Relaxed structures from a DFT study of interstitial Rh in GaAs (F-43m)

They can include metastable forms and reference structures, such as a clean host or a free molecule. Learned potentials proposed many of the starting structures, and made any amorphous part.

A periodic cell (As128Ga128Rh, charge +1, net moment 2 μB), relaxed in HSE06:
257
Lattice="-11.3671 11.3671 11.3671 11.3671 -11.3671 11.3671 11.3671 11.3671 -11.3671" pbc="T T T"
As 12.786 9.945 -9.947
Ga 11.365 8.525 -8.525
Ga 8.522 11.363 -8.524
As 7.104 7.104 -7.104
As 12.787 7.105 -7.104
As 9.945 9.946 -7.104
As 7.105 12.785 -7.101
Ga 11.366 5.685 -5.683
Ga 8.525 8.524 -5.683
Ga 5.686 11.364 -5.681
Ga 11.363 11.362 -5.679
Ga 8.522 14.208 -5.68
Ga 5.682 17.048 -5.68
As 7.105 4.265 -4.26
As 12.786 4.264 -4.261
As 4.264 7.103 -4.261
As 9.945 7.104 -4.263
As 7.105 9.945 -4.261
As 12.786 9.944 -4.26
As 4.271 12.797 -4.265
Ga 11.366 2.842 -2.84
Ga 8.527 5.684 -2.841
Ga 14.204 5.685 -2.84
Ga 5.687 8.524 -2.84
Ga 11.364 8.525 -2.841
Ga 2.863 11.389 -2.829
Ga 8.525 11.367 -2.84
Ga 5.688 14.214 -2.838
Ga 2.841 17.051 -2.84
As 7.104 1.421 -1.421
As 12.787 1.421 -1.42
As 18.472 1.418 -1.419
As 4.264 4.264 -1.422
As 9.945 4.262 -1.42
As 15.626 4.264 -1.419
As 1.426 7.105 -1.421
As 7.106 7.104 -1.421
As 12.785 7.104 -1.421
As 4.264 9.945 -1.419
As 9.945 9.946 -1.421
As 1.419 12.791 -1.419
As 7.104 12.788 -1.42
As 4.262 15.63 -1.42
As 1.42 18.472 -1.421
Ga 11.365 0 0
Ga 17.049 -0.004 0.003
Ga 2.863 2.82 -0.013
Ga 8.524 2.842 -0.001
Ga 14.204 2.84 0.003
Ga 19.876 2.839 0.016
Ga 5.687 5.685 -0.001
Ga 11.364 5.684 0
Ga 17.048 5.668 0.016
Ga 2.844 8.541 0.016
Ga 8.527 8.525 0
Ga 14.204 8.524 -0.001
Ga 0.015 11.37 0.016
Ga 5.687 11.368 0.003
Ga 2.842 14.213 0.003
Ga -0.001 17.053 0
Ga 0.077 5.606 0.078
As 12.786 -1.422 1.42
As 4.27 1.412 1.424
As 9.945 1.421 1.421
As 15.626 1.418 1.42
As 21.311 1.418 1.42
As 7.105 4.264 1.42
As 12.786 4.265 1.419
As 18.459 4.251 1.433
As -1.422 7.105 1.427
As 4.264 7.106 1.42
As 9.945 7.104 1.421
As 15.626 7.103 1.42
As 7.105 9.944 1.419
As 12.786 9.945 1.42
As 1.432 9.958 1.433
As -1.42 12.791 1.42
As 4.265 12.791 1.42
As 1.418 15.631 1.419
As -1.422 18.472 1.421
As 1.47 4.213 1.471
Ga 5.682 -2.839 2.838
Ga 2.838 -0.003 2.839
Ga 8.522 0.001 2.838
Ga 14.205 -0.003 2.839
Ga 5.685 2.845 2.839
Ga 11.363 2.847 2.837
Ga 8.525 5.685 2.842
Ga 14.204 5.681 2.843
Ga 0.015 8.541 2.845
Ga 5.686 8.528 2.843
Ga 11.366 8.524 2.842
Ga 8.528 11.362 2.837
Ga 0.002 14.213 2.843
Ga 5.686 14.212 2.839
Ga -2.841 17.051 2.842
Ga 2.836 17.054 2.837
Ga -0.013 2.82 2.864
Ga 17.037 2.829 2.855
Ga 2.863 5.696 2.864
Ga -2.83 11.389 2.864
Ga 2.854 11.38 2.855
As 7.105 -4.261 4.26
As 4.259 -1.422 4.26
As 9.944 -1.423 4.26
As 15.638 -1.418 4.254
As 1.423 1.412 4.271
As 7.105 1.424 4.26
As 12.79 1.43 4.254
As -1.423 4.264 4.265
As 4.27 4.26 4.271
As 9.945 4.263 4.263
As 15.626 4.264 4.266
As -4.262 7.103 4.266
As 1.418 7.106 4.265
As 7.104 7.105 4.263
As 12.787 7.104 4.263
As -1.42 9.945 4.266
As 4.265 9.945 4.266
As 9.946 9.946 4.263
As -4.266 12.797 4.272
As 1.419 12.791 4.266
As 7.101 12.779 4.254
As -1.421 15.63 4.263
As 4.253 15.627 4.254
Ga 14.23 -2.854 5.662
Ga 2.837 -2.839 5.683
Ga 8.509 -2.826 5.682
Ga 5.67 0.013 5.671
Ga 11.354 0.022 5.662
Ga 2.838 2.845 5.687
Ga 8.522 2.845 5.683
Ga 14.205 2.844 5.687
Ga -0.002 5.685 5.688
Ga 5.687 5.687 5.689
Ga 11.365 5.683 5.684
Ga -2.841 8.524 5.688
Ga 2.842 8.528 5.688
Ga 8.526 8.525 5.684
Ga 14.203 8.522 5.689
Ga -5.682 11.364 5.687
Ga 0.002 11.368 5.688
Ga 5.686 11.364 5.687
Ga -2.84 14.214 5.689
Ga 2.838 14.212 5.687
Ga 8.537 14.187 5.662
Ga -5.681 17.048 5.683
Ga 5.661 17.063 5.662
As 4.259 -4.261 7.106
As 9.945 -4.263 7.099
As 7.092 -1.409 7.093
As 12.837 -1.371 7.055
As -1.422 1.421 7.105
As 4.259 1.424 7.106
As 9.944 1.423 7.106
As -4.261 4.265 7.106
As 1.419 4.264 7.106
As 7.106 4.264 7.107
As 12.786 4.264 7.106
As -7.105 7.104 7.105
As -1.422 7.104 7.107
As 4.262 7.105 7.105
As 9.945 7.104 7.105
As -4.262 9.945 7.106
As 1.418 9.944 7.106
As 7.105 9.945 7.106
As 12.785 9.945 7.107
As -7.102 12.785 7.106
As -1.421 12.788 7.105
As 4.253 12.779 7.102
As 7.054 15.58 7.055
Ga 8.447 -5.761 8.448
Ga 11.444 -2.764 8.448
Ga 14.21 -5.699 8.51
Ga 5.681 -2.826 8.51
Ga 2.837 0.001 8.523
Ga 8.509 0.002 8.51
Ga -0.002 2.842 8.526
Ga 5.682 2.845 8.523
Ga 11.365 2.846 8.527
Ga -2.842 5.684 8.528
Ga 2.841 5.685 8.526
Ga 8.525 5.686 8.526
Ga -5.684 8.524 8.526
Ga -0.001 8.525 8.528
Ga 5.683 8.525 8.527
Ga 11.366 8.523 8.526
Ga -8.525 11.363 8.523
Ga -2.841 11.367 8.526
Ga 2.836 11.362 8.529
Ga 8.526 11.363 8.527
Ga -5.681 14.208 8.523
Ga 5.661 14.187 8.538
As 9.945 -7.11 9.946
As 7.098 -4.263 9.946
Rh 9.946 -4.263 9.947
As 4.259 -1.423 9.945
As 9.946 -1.415 9.947
As 1.42 1.421 9.946
As 7.105 1.423 9.945
As -1.422 4.262 9.946
As 4.262 4.263 9.946
As 9.945 4.265 9.947
As -4.264 7.104 9.946
As 1.42 7.104 9.946
As 7.104 7.104 9.947
As -7.105 9.946 9.946
As -1.422 9.946 9.946
As 4.262 9.946 9.947
As 9.945 9.944 9.946
Ga 8.447 -2.764 11.445
Ga -0.001 0 11.366
Ga 5.661 0.022 11.355
Ga -2.841 2.842 11.367
Ga 2.836 2.846 11.364
Ga 8.526 2.846 11.366
Ga -5.684 5.685 11.367
Ga -0.001 5.684 11.365
Ga 5.683 5.683 11.366
Ga -8.526 8.525 11.366
Ga -2.842 8.525 11.365
Ga 2.841 8.524 11.367
Ga 8.525 8.523 11.367
Ga -5.68 11.362 11.364
Ga 11.365 11.363 11.366
As 7.054 -1.371 12.838
As -1.421 1.421 12.788
As 4.253 1.429 12.791
As -4.262 4.264 12.787
As 1.418 4.265 12.787
As 7.105 4.264 12.787
As -7.105 7.105 12.788
As -1.422 7.104 12.786
As 4.262 7.104 12.788
As -4.261 9.944 12.787
As 7.106 9.945 12.786
Ga 8.509 -5.699 14.212
Ga 5.661 -2.854 14.231
Ga 2.838 -0.003 14.206
Ga 0.002 2.84 14.205
Ga 5.686 2.844 14.206
Ga -2.841 5.685 14.205
Ga 2.842 5.681 14.205
Ga -0.002 8.524 14.205
Ga 5.688 8.522 14.204
As 4.253 -1.418 15.639
As 1.419 1.418 15.627
As -1.421 4.264 15.627
As 4.265 4.264 15.627
As 1.419 7.103 15.627
Ga 0.002 -0.004 17.05
Ga 2.854 2.829 17.038
Ga 0.015 5.668 17.048
As -1.42 1.418 18.473
As 1.432 4.251 18.46
Ga 0.015 2.839 19.877
As 1.418 1.418 21.312

A periodic cell (As128Ga128Rh, net moment 1 μB), relaxed in HSE06:
257
Lattice="-11.3671 11.3671 11.3671 11.3671 -11.3671 11.3671 11.3671 11.3671 -11.3671" pbc="T T T"
As 9.951 12.753 -9.926
Ga 11.37 8.518 -8.519
Ga 8.525 11.345 -8.511
As 7.1 7.103 -7.098
As 12.793 7.103 -7.096
As 9.947 9.932 -7.092
As 7.107 12.781 -7.102
Ga 5.678 5.682 -5.679
Ga 11.37 5.687 -5.674
Ga 8.523 8.518 -5.673
Ga 5.686 11.366 -5.681
Ga 11.367 11.364 -5.681
As 7.1 4.266 -4.255
As 12.792 4.263 -4.258
As 9.946 7.103 -4.253
As 7.101 9.943 -4.258
As 4.275 12.803 -4.266
As 9.945 12.786 -4.263
Ga 5.68 2.84 -2.838
Ga 11.368 2.84 -2.841
Ga 8.523 5.684 -2.835
Ga 14.216 5.684 -2.84
Ga 5.676 8.524 -2.839
Ga 11.369 8.527 -2.839
Ga 2.864 11.399 -2.829
Ga 8.523 11.367 -2.841
Ga 5.693 14.219 -2.841
Ga 2.847 17.053 -2.843
As 12.788 1.419 -1.42
As 4.256 4.262 -1.422
As 9.945 4.259 -1.421
As 15.635 4.262 -1.419
As 7.099 7.105 -1.419
As 12.792 7.105 -1.422
As 4.256 9.945 -1.418
As 9.945 9.947 -1.421
As 1.432 12.815 -1.419
As 7.103 12.788 -1.42
As 4.273 15.64 -1.42
As 1.424 18.47 -1.42
Ga 11.365 0 0.002
Ga 2.841 2.835 -0.003
Ga 8.523 2.84 0
Ga 14.211 2.84 -0.003
Ga 19.877 2.764 0.015
Ga 5.675 5.684 -0.002
Ga 11.368 5.684 -0.007
Ga 2.819 8.527 0
Ga 8.522 8.527 -0.002
Ga 0.01 11.41 0.011
Ga 5.68 11.368 0
Ga 2.853 14.226 0.003
Ga 0.002 17.052 0.003
Ga 0.004 22.715 0.005
As 7.106 -1.42 1.424
As 12.783 -1.424 1.424
As 4.262 1.417 1.42
As 9.945 1.421 1.422
As 15.627 1.414 1.418
As 18.477 4.231 1.415
As 1.416 4.256 1.417
As 7.099 4.263 1.417
As 12.791 4.266 1.413
As 4.253 7.108 1.415
As 9.945 7.103 1.411
As 7.101 9.947 1.419
As 1.416 9.962 1.417
As -1.42 12.815 1.433
As 4.263 12.793 1.422
As 9.946 12.785 1.421
As 1.426 15.637 1.427
As -1.421 18.47 1.425
As 1.425 21.301 1.426
Ga 5.688 -2.841 2.848
Ga 11.364 -2.844 2.849
Ga 2.842 -0.003 2.843
Ga 8.525 0.001 2.845
Ga 14.206 -0.001 2.839
Ga -0.004 2.835 2.842
Ga 5.68 2.842 2.839
Ga 17.049 2.83 2.842
Ga 11.366 2.852 2.832
Ga 2.835 5.687 2.836
Ga 8.521 5.687 2.832
Ga 14.213 5.682 2.837
Ga -0.001 8.527 2.82
Ga 5.677 8.526 2.837
Ga 11.368 8.518 2.832
Ga 2.842 11.373 2.843
Ga 8.524 11.364 2.84
Ga 5.686 14.209 2.845
Ga -2.844 17.053 2.848
Ga 2.848 17.052 2.849
Ga -2.83 11.399 2.865
Ga 0.002 14.226 2.854
As 12.791 1.436 4.25
As 7.11 -4.259 4.272
As 12.782 -4.269 4.271
As 4.264 -1.42 4.265
As 9.942 -1.422 4.269
As 15.635 -1.418 4.257
As 1.419 1.417 4.263
As 7.103 1.426 4.261
As -1.423 4.261 4.257
As 4.255 4.262 4.256
As 9.945 4.273 4.252
As 15.634 4.261 4.258
As 1.414 7.108 4.254
As 7.098 7.103 4.255
As 12.791 7.103 4.257
As -1.419 9.945 4.257
As 4.259 9.947 4.26
As 9.944 9.932 4.251
As -4.267 12.803 4.276
As 1.421 12.793 4.264
As 7.104 12.784 4.263
As -1.421 15.64 4.274
As 4.268 15.629 4.269
Ga 5.689 -5.68 5.69
Ga 11.372 -5.698 5.704
Ga 2.847 -2.841 5.689
Ga 8.525 -2.84 5.706
Ga 14.223 -2.85 5.669
Ga 5.682 0.006 5.683
Ga 11.353 0.032 5.661
Ga -2.839 2.84 5.681
Ga 2.838 2.842 5.681
Ga 14.211 2.848 5.681
Ga 8.522 2.859 5.672
Ga -5.68 5.682 5.679
Ga -0.003 5.684 5.676
Ga 5.675 5.685 5.676
Ga 11.367 5.686 5.678
Ga -2.84 8.524 5.677
Ga 2.836 8.526 5.678
Ga 8.521 8.518 5.677
Ga 14.207 8.521 5.685
Ga 11.366 11.345 5.669
Ga -5.682 11.366 5.687
Ga -0.001 11.368 5.681
Ga 5.682 11.364 5.683
Ga -2.842 14.219 5.694
Ga 2.844 14.209 5.687
Ga 8.528 14.202 5.684
As 4.271 -4.259 7.111
As 9.963 -4.254 7.12
As 15.62 -4.268 7.11
As 1.423 -1.42 7.107
As 7.108 -1.405 7.109
As 12.839 -1.352 7.053
As 4.26 1.426 7.104
As 9.944 1.448 7.092
As -4.256 4.266 7.101
As 1.416 4.263 7.1
As 7.098 4.27 7.099
As 12.791 4.27 7.101
As -7.099 7.103 7.101
As -1.42 7.105 7.1
As 4.254 7.103 7.099
As 9.945 7.103 7.101
As -4.259 9.943 7.102
As 1.418 9.947 7.102
As 7.098 9.934 7.099
As 12.788 9.938 7.104
As -7.103 12.781 7.108
As -1.421 12.788 7.104
As 4.262 12.784 7.105
As 9.94 12.753 7.085
As 7.108 15.623 7.109
Ga 14.188 -5.698 8.52
Ga 5.705 -2.84 8.526
Ga 11.433 -2.709 8.459
Ga 2.844 0.001 8.526
Ga 8.514 0.043 8.515
Ga -0.001 2.84 8.524
Ga 5.671 2.859 8.523
Ga 11.37 2.854 8.522
Ga -2.836 5.684 8.524
Ga 2.831 5.687 8.522
Ga 8.522 5.685 8.523
Ga -5.674 8.518 8.524
Ga -0.003 8.527 8.523
Ga 5.676 8.518 8.522
Ga 11.367 8.519 8.525
Ga -8.512 11.345 8.526
Ga 8.52 11.348 8.521
Ga -2.842 11.367 8.524
Ga 2.839 11.364 8.525
Ga 5.683 14.202 8.529
Ga 8.556 -5.753 8.557
As 9.946 -7.247 9.946
As 12.771 -4.254 9.929
Rh 9.945 -4.038 9.947
As 4.268 -1.422 9.943
As 9.945 -1.319 9.946
As 1.421 1.421 9.946
As 7.091 1.448 9.945
As -1.422 4.259 9.946
As 4.251 4.273 9.946
As 9.945 4.268 9.946
As -4.254 7.103 9.947
As 1.41 7.103 9.946
As 7.1 7.103 9.946
As -7.093 9.932 9.948
As -1.422 9.947 9.946
As 4.25 9.932 9.945
As 9.945 9.937 9.946
As -4.264 12.786 9.946
As 7.084 12.753 9.941
As 7.12 -4.254 9.964
As -9.927 12.753 9.951
Ga 11.335 -5.753 11.336
Ga 5.703 -5.698 11.373
Ga 2.848 -2.844 11.365
Ga 8.458 -2.709 11.434
Ga 0.001 0 11.366
Ga 5.66 0.032 11.354
Ga -2.842 2.84 11.369
Ga 2.831 2.852 11.367
Ga 8.521 2.854 11.371
Ga -5.675 5.687 11.371
Ga -0.008 5.684 11.369
Ga 5.677 5.686 11.368
Ga -8.52 8.518 11.37
Ga -2.84 8.527 11.37
Ga 2.831 8.518 11.369
Ga 8.524 8.519 11.368
Ga 5.669 11.345 11.367
Ga -5.682 11.364 11.368
As 4.271 -4.268 12.783
As 9.927 -4.254 12.773
As 1.423 -1.424 12.784
As 7.052 -1.352 12.84
As 4.249 1.436 12.792
As -4.259 4.263 12.793
As 1.412 4.266 12.792
As 7.1 4.27 12.792
As -7.097 7.103 12.794
As -1.423 7.105 12.793
As 4.256 7.103 12.792
As 7.103 9.938 12.789
Ga 8.519 -5.698 14.189
Ga 5.668 -2.85 14.224
Ga 2.838 -0.001 14.207
Ga -0.004 2.84 14.212
Ga 5.68 2.848 14.212
Ga -2.841 5.684 14.217
Ga 2.837 5.682 14.214
Ga 5.684 8.521 14.208
As 7.109 -4.268 15.621
As 4.256 -1.418 15.636
As 1.417 1.414 15.628
As -1.42 4.261 15.636
As 4.257 4.261 15.635
Ga 2.841 2.83 17.05
As 1.414 4.231 18.478
Ga 0.014 2.764 19.878

A periodic cell (As128Ga128Rh, charge -1), relaxed in HSE06:
257
Lattice="-11.3671 11.3671 11.3671 11.3671 -11.3671 11.3671 11.3671 11.3671 -11.3671" pbc="T T T"
Ga 8.528 11.364 -8.528
As 9.949 9.944 -7.106
As 7.111 12.781 -7.105
Ga 5.684 5.685 -5.686
Ga 11.365 5.686 -5.685
Ga 8.526 8.525 -5.685
Ga 5.686 11.364 -5.683
As 7.113 4.272 -4.265
As 12.784 4.266 -4.262
As 9.948 7.108 -4.263
As 7.105 9.944 -4.264
As 12.785 9.944 -4.263
As 4.27 12.78 -4.258
Ga 11.364 2.842 -2.843
Ga 17.05 2.842 -2.843
Ga 5.693 2.856 -2.845
Ga 8.53 5.687 -2.841
Ga 14.207 5.685 -2.84
Ga 5.679 8.524 -2.846
Ga 11.365 8.527 -2.839
Ga 2.846 11.364 -2.838
Ga 8.524 11.369 -2.842
Ga 5.68 14.213 -2.835
As 1.425 1.436 -1.405
As 7.104 1.424 -1.421
As 18.471 1.421 -1.423
As 4.263 4.266 -1.42
As 9.948 4.262 -1.42
As 15.63 4.262 -1.424
As 7.098 7.105 -1.429
As 12.786 7.106 -1.419
As 4.264 9.944 -1.419
As 9.942 9.95 -1.422
As 1.425 12.78 -1.413
As 7.103 12.789 -1.42
As 4.251 15.642 -1.432
As 1.419 18.473 -1.402
Ga 5.692 0 0.009
Ga 11.363 0.001 0
Ga 17.052 0 0
Ga 8.525 2.842 0.002
Ga 14.205 2.832 -0.014
Ga 2.838 2.856 0.01
Ga -0.003 5.685 0.001
Ga 5.683 5.685 0
Ga 11.365 5.686 0.005
Ga 2.837 8.524 -0.004
Ga 8.514 8.525 -0.008
Ga 0 11.364 0.003
Ga 5.687 11.366 0.004
Ga 2.848 14.213 -0.004
Ga 8.527 14.205 0.004
Ga 5.68 17.045 -0.003
Ga 0.013 17.051 0.011
Ga 2.841 19.879 0.011
As 1.419 -1.419 1.417
As 7.111 -1.42 1.428
As 12.786 -1.419 1.421
As -1.419 1.419 1.419
As 4.262 1.424 1.421
As 9.948 1.423 1.423
As 15.629 1.421 1.418
As 12.792 4.247 1.406
As 1.418 4.272 1.43
As 7.104 4.265 1.421
As 4.254 7.105 1.415
As 9.93 7.109 1.404
As 1.42 9.944 1.422
As 7.106 9.949 1.423
As -1.422 12.781 1.428
As 4.263 12.789 1.42
As 9.943 12.786 1.423
As 1.425 15.622 1.429
Ga 5.686 -2.842 2.845
Ga 11.367 -2.84 2.843
Ga 17.05 -2.838 2.841
Ga 2.839 0.001 2.838
Ga 8.528 0.003 2.845
Ga 14.206 0.004 2.841
Ga -0.004 2.842 2.841
Ga 5.685 2.842 2.842
Ga 17.059 2.833 2.842
Ga 11.361 2.855 2.847
Ga 14.268 5.624 2.812
Ga 2.842 5.687 2.847
Ga 8.525 5.691 2.842
Ga -0.002 8.525 2.843
Ga 5.675 8.525 2.831
Ga 11.381 8.511 2.818
Ga -2.845 11.364 2.845
Ga 2.841 11.369 2.841
Ga 0 14.206 2.845
Ga 5.687 14.205 2.844
Ga 2.846 17.047 2.845
Ga 0.001 19.891 2.836
Ga 8.547 11.345 2.864
As 12.831 7.06 4.111
As 7.087 7.109 4.247
As 7.105 -4.262 4.265
As 12.785 -4.262 4.265
As 18.471 -4.26 4.261
As 4.26 -1.42 4.26
As 9.949 -1.419 4.265
As 15.628 -1.418 4.262
As 1.418 1.421 4.261
As 7.106 1.423 4.265
As 12.787 1.425 4.261
As 15.653 4.24 4.281
As -1.424 4.264 4.262
As 4.263 4.262 4.265
As 9.949 4.28 4.266
As 1.42 7.108 4.265
As -1.423 9.944 4.265
As 4.261 9.95 4.259
As 9.971 9.921 4.288
As -4.265 12.786 4.265
As 1.42 12.787 4.265
As 7.106 12.786 4.26
As -1.422 15.632 4.26
As 4.264 15.628 4.265
As 1.421 18.471 4.261
Ga 5.679 -5.679 5.685
Ga 2.839 -2.84 5.682
Ga 8.526 -2.84 5.684
Ga 14.206 -2.84 5.682
Ga 0 -0.001 5.682
Ga 5.683 0.001 5.68
Ga 11.368 0.006 5.685
Ga -2.839 2.839 5.684
Ga 2.84 2.842 5.681
Ga 14.208 2.831 5.697
Ga 8.53 2.855 5.678
Ga -5.673 5.684 5.697
Ga -0.002 5.686 5.682
Ga 5.688 5.686 5.682
Ga 11.375 5.683 5.692
Ga -2.848 8.524 5.685
Ga 2.844 8.527 5.682
Ga 8.501 8.511 5.698
Ga 14.21 8.518 5.691
Ga -0.002 11.366 5.684
Ga 5.675 11.378 5.684
Ga -2.843 14.209 5.68
Ga 2.837 14.213 5.685
Ga 8.514 14.217 5.684
Rh 11.819 8.076 6.135
As 7.098 -7.096 7.104
As 4.258 -4.259 7.105
As 9.948 -4.262 7.102
As 15.626 -4.263 7.101
As 7.104 -1.419 7.102
As 12.788 -1.419 7.105
As -1.419 1.42 7.104
As 4.253 1.412 7.102
As 9.944 1.425 7.104
As 7.089 4.247 7.109
As 12.786 4.244 7.103
As -4.255 4.255 7.109
As 1.421 4.266 7.101
As -7.086 7.106 7.103
As -1.423 7.104 7.105
As 4.264 7.106 7.103
As 9.795 7.061 7.148
As -4.266 9.948 7.104
As 1.42 9.944 7.102
As 7.087 9.962 7.101
As -7.089 12.803 7.109
As -1.423 12.789 7.102
As 4.254 12.794 7.104
Ga 8.53 -5.684 8.522
Ga 14.207 -5.685 8.524
Ga 5.684 -2.839 8.524
Ga 11.365 -2.84 8.523
Ga 2.838 -0.005 8.526
Ga 8.524 0.004 8.523
Ga 0.001 2.846 8.521
Ga 5.669 2.832 8.522
Ga 11.38 2.831 8.525
Ga -2.839 5.679 8.53
Ga 2.843 5.685 8.524
Ga 14.187 5.705 8.504
Ga -5.673 8.512 8.525
Ga -0.002 8.527 8.523
Ga 5.688 8.527 8.524
Ga 11.375 8.518 8.527
Ga -2.846 11.368 8.523
Ga 2.842 11.362 8.522
Ga 8.525 11.368 8.518
Ga 8.495 5.624 8.585
Ga -8.466 11.397 8.586
As 9.948 -7.105 9.947
As 7.113 -4.26 9.937
As 12.784 -4.263 9.943
As 4.263 -1.423 9.947
As 9.945 -1.418 9.945
As 1.42 1.427 9.938
As 7.101 1.421 9.946
As -1.419 4.261 9.948
As 4.259 4.262 9.947
As 1.421 7.108 9.943
As -1.424 9.947 9.945
As 4.263 9.944 9.947
As 9.949 9.943 9.929
As 1.418 12.779 9.937
As 9.964 4.24 9.969
As -4.255 7.1 9.954
As 7.089 7.1 9.962
As -7.082 9.928 9.969
Ga 8.525 -8.527 11.367
Ga 5.693 -5.68 11.354
Ga 2.84 -2.84 11.372
Ga 8.524 -2.838 11.367
Ga 0 0.011 11.359
Ga 5.683 0 11.368
Ga 2.84 2.842 11.367
Ga 8.525 2.833 11.376
Ga 0.001 5.688 11.363
Ga 5.67 5.687 11.377
Ga -2.839 8.525 11.37
Ga 2.84 8.528 11.368
Ga 8.53 8.531 11.354
Ga 11.361 11.362 11.354
As 7.104 -7.104 12.785
As 4.278 -4.267 12.773
As 9.944 -4.26 12.788
As 1.417 -1.405 12.771
As 7.102 -1.423 12.79
As 4.261 1.421 12.788
As -4.264 4.262 12.787
As 1.42 4.271 12.782
As 7.101 4.263 12.788
As -7.097 7.1 12.796
As -1.419 7.106 12.789
As 4.253 7.107 12.797
As 9.944 7.106 12.785
As 7.106 9.944 12.786
Ga 8.521 -5.681 14.208
Ga 5.67 -2.836 14.214
Ga 2.834 0.001 14.208
Ga 5.683 2.841 14.209
Ga 0 2.85 14.198
Ga -2.843 5.684 14.208
Ga 2.838 5.683 14.214
Ga 8.524 5.686 14.205
As 7.101 -4.262 15.628
As 4.245 -1.424 15.633
As 1.417 1.438 15.614
As -1.425 4.264 15.626
As 4.263 4.262 15.632
Ga 5.67 -0.005 17.045
Ga 2.84 2.837 17.049
Ga -0.002 5.681 17.049
Ga 0.014 0.025 17.065
As 1.465 -1.269 18.516
As -1.437 1.438 18.467
As 1.419 4.261 18.47
Ga -0.002 2.837 19.891
